First-principles data

reaction Ru(dmbd)(CO)3* → Ru(dmbd)(CO)2* + CO* on Ru(10-15) precovered with 5.9 O per nm², 1.69 nm² cell, dmbd: 2,3-dimethylbutadiene
functional: harmonic transition-state theory on rev-vdW-DF2
remark: this method missed its lab check on clean surfaces' barriers; the search may have missed a lower arrangement of the layer; may be too fast, as any rise to the separated fragments isn't counted
log10 of the forward rate constant in s⁻¹ (200 °C): 11.9
log10 of the forward rate constant in s⁻¹ (300 °C): 12.1
log10 of the forward rate constant in s⁻¹ (400 °C): 12.3
log10 of the reaction probability per collision from the gas (300 °C, if the layer doesn't block it): 0.0

amorphous In-Ga-Zn-O (In:Ga:Zn = 4:1:1), O atom (bonded to 3 In and 1 Zn; 3.88 Å from the defect) at interstitial H (charge -1; as a hydroxyl; nearest metals In at 2.6 Å, In at 2.7 Å, In at 2.7 Å, In at 3.0 Å and In at 3.1 Å)
functional: LAK on r2SCAN geometries
remark: such values missed their lab check; a learned potential made the glass; it may ionize in a larger cell; metals trap two of the electrons, and in HSE06 such forms are almost never as stable as charge +1
quadrupole coupling C_Q of ¹⁷O: -2.14 MHz

gas-phase dissociative electron attachment e⁻ + WO2H(OiPr) → WO2H + OiPr⁻
functional: CCSD(T)//ωB97X-D3(BJ)
remark: not checked against measurements; some of this molecule's thresholds have a large triples correction
thermochemical threshold energy at 0 K: 3.38 eV

cyclo[CH2CH2CH2CH2CH] adsorbed on Al-terminated D023-ZrAl3(110)
functional: r2SCAN+rVV10//rev-vdW-DF2
remark: the same calculation in rev-vdW-DF2 missed its lab check
formation energy (against CH4(g) and H2(g)): 4.07 eV